Simulation summary

Formula; Case; Method; Remark; Result
amorphous InGaZnO_x (In/Ga/Zn molar ratio 1/4/1); Ga atom (bonded to 5 O at 1.84 to 2.00 Å), defect-free, quenched sample 2; DFT-r2SCAN; "such values missed their lab check; a learned potential made the glass"; "NQCC C_Q for Ga-71 15.0 MHz; asymmetry η_Q of the quadrupole coupling tensor 0.84"
V_O defect in amorphous In-Ga-Zn oxide, In/Ga/Zn = 3/2/1; 174-atom sample no. 6; HSE06 + transition-state theory with r2SCAN prefactors; "a learned potential made the glass; not checked against measurements"; "log D (base 10, D in cm²/s) for the +2 charge state at 100 °C -19.4; log D (base 10, D in cm²/s) for the +2 charge state at 200 °C -15.1; log D (base 10, D in cm²/s) for the +2 charge state at 300 °C -12.3; log D (base 10, D in cm²/s) for the +2 charge state at 400 °C -10.4"
AlN; complex formed by S at the N position and a N self-interstitial, charge 0, atom: S with 1 N at 1.67 Å and 4 Al at 2.13 to 2.65 Å, part of the defect; HSE06 ΔSCF on r2SCAN geometries; such values missed their lab check, which had only other elements; S 2p BE shift referenced to the sulfur-on-nitrogen defect with charge +1 -0.56 eV
subsurface interstitial C under the Al-terminated θ-CuAl2(001) surface; 1.4 C atoms/nm², most stable site up to 2.15 Å deep; rev-vdW-DF2; -; "height of the carbon atom over the uppermost atoms of the pristine surface -1.26 angstrom; shortest C–Al distance 1.97 angstrom; shortest C–Cu distance 2.16 angstrom; Bader effective charge of C -2.85 e"
water-solvated [Cu(CHO2)(H2O)2] complex; "distorted T-shaped, singlet, ligand bound by 1 carboxyl O; ligand, in any protonation state: formate"; ωB97M-V/SMD//B3LYP-D4 with no outer waters; -; "IAO charge on Cu 0.72 e; IAO-derived net charge of bound CHO2 -0.76 e; average IAO charge per water ligand 0.02 e; highest IAO charge on any H atom 0.442 e"
porous organosilicate glass (SiCOH) with a CH3:Si ratio of 2:3 (Si27C18O45H54 model); reaction Si-CH3 + HCl → Si-Cl + CH4 of one molecule with one Si-CH3 bond, at one 1.84 Å bond picked for a low product, with the attacked Si bonded to 3 O and 1 C, and the leaving C to 3 H and 1 Si at angles of 110°, 111° and 111° to the bond, at the transition state; r2SCAN+rVV10; the glass is a bond-switching model; "q_Bader(attacked Si) 3.17 e; leaving C Bader charge -0.44 e; net Bader charge on the reacting molecule's Cl -0.71 e; Bader charge on the transferred H atom 0.08 e"
β-Ga2O3; Mg at the Ga position, charge +1, spin 1, on the Ga site with 6 O at a mean 2.00 Å, about C1 symmetry, nucleus: Ga with 4 O at 1.81 to 1.92 Å, 1.92 Å from the atom with the most spin; PBEsol on HSE06 geometries; -; "C_Q(⁶⁹Ga) 27.8 MHz; Voronoi spin population of the atom -0.004 electrons"
clean Ru(0001); "surface Ru atom (bonded to 9 Ru, and to N of the adsorbate; 0.1 Å above the adsorbate-free surface's top heavy atom; one of 4 alike) beside reacted Ta(NMe2)5 (split into C8H24N4Ta (on Ru) and C2H6N (on Ru)), coverage 0.99 per nm²"; r2SCAN ΔSCF on r2SCAN+rVV10 geometries; "its lab check passed, but had no case like this; other products may be lower"; "Ru 3d5/2 BE (vs. E_F, one-point calibration to experiment) 279.82 eV; Ru 3d5/2 binding energy shift relative to the substrate peak -0.18 eV; initial-state contribution to the Ru 3d5/2 core-level shift relative to the substrate peak -0.16 eV; Ru 3d5/2 core-level shift from the substrate line (final-state part only) -0.02 eV"
a 3-atom Bi cluster on bare monoclinic HfO2(-111); unreacted with the surface; DFT-PBEsol; "the same calculation in r2SCAN+rVV10 missed its lab check; the heaped form may be barely stable, or a saddle"; energy of the heaped or upright form less the flat-lying form 1.30 eV
layer of adsorbed CHC on N-terminated ε-TaN(10-11); 1.12 nm² cell; optB88-vdW//rev-vdW-DF2; not checked against measurements; mean formation energy per adsorbate at 7.1 per nm², against CH4(g) and H2(g) 3.06 eV
gas-phase reaction ZnI2 → ZnI + I; -; rev-vdW-DF2//PBE0-D3(BJ); -; reaction enthalpy at 298 K 289.0 kJ/mol
InGaZnO4 in the amorphous phase; O atom (bonded to 3 In and 1 Ga at 1.91 to 2.40 Å), defect-free, quenched sample 8; HSE06 on r2SCAN geometries; "such values missed their lab check; a learned potential made the glass"; ¹⁷O NMR quadrupolar coupling parameter C_Q 4.00 MHz
amorphous SiCN:H with a hydrogen content of 39 at.% (simulation cell Si36N22C28H54); reaction Si-C + HBr → Si-Br + H-C of one molecule with one Si-C bond, at one 1.89 Å bond picked as typical, with the attacked Si bonded to 3 N and 1 C, and the leaving C to 2 H and 2 Si at angles of 107°, 110° and 115° to the bond; r2SCAN+rVV10; "this method missed its lab check on reaction energies; the glass is a bond-switching model; the molecule splits at another bond first"; energy of the product minus that of the free molecule plus the empty glass 0.70 eV
P42/nmc-phase HfO2 with 12.5% Gd and 6.25% Si cation substitution, compensated by vacancies on 3.12% of the O sites; stress-free, one quasi-random Hf26Gd4Si2O62 cell; DFT-r2SCAN; "not checked against measurements; the tetragonal cell is distorted, and is tetragonal only on average"; mean electronic dielectric constant 4.51
AlH3(NMe3) adsorbed on bare NiSi(010), in the setting Pnma, whose b is the shortest axis; coverage 0.89 per nm², intact; r2SCAN+rVV10; "the thin slab distorts; the surface is metastable, as it has a lower form; at best metastable, as a reacted form is lower in r2SCAN+rVV10"; "shortest interfacial Al-Si bond, adsorbate Al to substrate Si 2.65 angstrom; shortest interfacial Al-Ni bond, adsorbate Al to substrate Ni 2.30 angstrom; shortest interfacial H-Si bond, adsorbate H to substrate Si 1.64 angstrom; shortest interfacial H-Ni bond, adsorbate H to substrate Ni 1.60 angstrom; largest Al-H bond length change upon adsorption 0.184 angstrom; largest Al-N bond length change upon adsorption -0.033 angstrom"
Mo(PhEt)2 adsorbed on Mo(321); PhEt: ethylbenzene; detailed balance with unit sticking on rev-vdW-DF2; this method missed its lab check on binding energies; "log10 of the desorption rate constant in s⁻¹ at 200 °C -44.2; log10 of the desorption rate constant in s⁻¹ at 300 °C -33.4; log10 of the desorption rate constant in s⁻¹ at 400 °C -25.8"
wurtzite-structure AlN with 8.33% of its cation sites occupied by In; (0001) film at +2% biaxial strain, one quasi-random Al44In4N48 cell; HSE06 on r2SCAN+rVV10 geometries; this method missed its lab check; calculated E_g (counting any defect levels) 4.45 eV
gas-phase DEA reaction NbF2Cl + e⁻ → NbF2⁻ + Cl; -; r2SCAN-D4//ωB97X-D3(BJ); not checked against measurements; thermodynamic threshold energy at 0 K 3.73 eV
free-standing (0001) film of 8 cation layers cut from layered hexagonal (P63/mmc) GaN; indexed on a 3.3 × 3.3 × 4.7 Å cell, bare; one-shot HSE06 on r2SCAN+rVV10 orbitals and geometries; "not checked against measurements; the k-mesh can miss a band edge"; "VBM depth below the mean vacuum level of the two faces 5.79 eV; E_ea averaged over the two sides 2.91 eV; calculated E_g (counting any surface states) 2.88 eV"
thermal ALD of Al3Sc on Al/Sc-terminated Al3Sc(111) from Sc(N(CH3)2)3, then Al(CH3CH(CH2)CH3)3; doses: 10 Pa for 2 s then 100 Pa for 10 s, with 5 s purges; a mean-field microkinetic model on RPBE//rev-vdW-DF2 (worse than guessing on published processes); "this model missed its lab check; growth from the precursor alone may be false; the model has no sink for the precursor's carbon, so any that stays limits growth; saturation is unsure, as dense layers rebuild the surface; no growth of Al3Sc; that may be false, as this functional puts deposition too far uphill"; "net per-cycle Al growth at 100 °C 0.00 atoms/nm²; net per-cycle Sc growth at 100 °C 0.00 atoms/nm²; net per-cycle Al growth at 200 °C 0.00 atoms/nm²; net per-cycle Sc growth at 200 °C 0.00 atoms/nm²"
SiHCl2 adsorbed on Si-terminated tetragonal MoSi2(112) precovered with 12.1 O per nm²; 1.24 nm² cell; RPBE//rev-vdW-DF2; "the same calculation in rev-vdW-DF2 missed its lab check on clean surfaces; the surface itself rearranges; the layer has a lower arrangement that the search missed; may include a further rebuilding of the surface"; E_form (ref. HCl(g), SiH4(g), H2(g)) -0.83 eV
the gas-phase silylation SiH2Cl2 + Si2Cl6 → SiHCl2SiCl3 + SiHCl3; -; transition-state theory with Eckart tunneling on r2SCAN-D4//ωB97X-D3(BJ); not checked against measurements; "decadic logarithm of the reaction rate constant in cm³ per molecule per second at 100 °C in the high-pressure limit -52.2; decadic logarithm of the reaction rate constant in cm³ per molecule per second at 200 °C in the high-pressure limit -44.4; decadic logarithm of the reaction rate constant in cm³ per molecule per second at 300 °C in the high-pressure limit -39.3; decadic logarithm of the reaction rate constant in cm³ per molecule per second at 400 °C in the high-pressure limit -35.7"
the reaction CH2C(C)CH2* → CH2CCH2* + C* on Mo/N-terminated β-Mo2N(001); -; rev-vdW-DF2; -; "d(C–C) at the saddle point for the bond being cleaved 2.29 angstrom; magnitude of the imaginary frequency at the transition state in the rigid-slab approximation 215 1/cm; net Bader charge of the adsorbate at the transition state -1.70 e; ZPVE correction to the forward barrier height -0.13 eV"
amorphous oxide of In and Ga in the atomic ratio 1:2; "O atom (bonded to 1 In and 3 Ga; 3.70 Å from the defect) at an O vacancy holding one H (charge +1; as H on metal; the missing O was bonded to 1 In and 2 Ga; nearest metals Ga at 1.9 Å, Ga at 2.0 Å, In at 2.3 Å, In at 3.3 Å and Ga at 3.5 Å)"; DFT-r2SCAN; "such values missed their lab check; a learned potential made the glass"; "¹⁷O NMR quadrupolar coupling parameter C_Q 4.34 MHz; asymmetry η_Q of the quadrupole coupling tensor 0.53"